First-principles data

## CoPdSi2 (space group P21)
PBE results
formation energy: -0.41 eV per atom

## ordered HgS₀.₅Se₀.₅ (space group Pmn2₁)
MACE-MPA-0 (machine-learned potential) results
formation energy: -0.17 eV per atom

## ordered Hg₀.₅Zn₀.₅Te (space group P3m1)
SevenNet-l3i5 (machine-learned potential) results
formation energy: -0.30 eV per atom

## ordered In₀.₅Ga₀.₂₅Al₀.₂₅Sb₀.₃₇₅As₀.₆₂₅ (space group Cm)
vdW-DF-C09 results
formation energy: -0.19 eV per atom

## polar orthorhombic hafnium(IV) oxide (space group Pca2₁)
r2SCAN results
remark: doubtful: it includes the strain energy of another functional's geometry
formation energy: -3.91 eV per atom
measured: HfO2 (phase not stated): formation enthalpy = -1113 kJ/mol (298 K)

## MoCrO₅S (space group Pm), nanosheet, 1 layer
PBE+D3(BJ) results
remark: doubtful
formation energy: -1.45 eV per atom

## monoclinic Ga2S3 (space group Cc)
PBEsol results
remark: doubtful: it includes the strain energy of another functional's geometry
formation energy: -0.70 eV per atom
measured: formation enthalpy = -516.3 kJ/mol (298 K)

## ordered Bi₂Se₀.₅S₂.₅ (space group Pm)
PBE+D3(BJ) results
formation energy: -0.47 eV per atom